Computed values

According to r2SCAN+rVV10 with HSE06 band edges, ScAlO3(001)/Ca3V2O8(100) has a ΔEv (ScAlO3 relative to Ca3V2O8) of 0.591 eV and a ΔEc (ScAlO3 relative to Ca3V2O8) of 2.12 eV.